optB86b-vdW gives Mo2WB6 (R-3m) a formation energy of -0.24 eV atom⁻¹.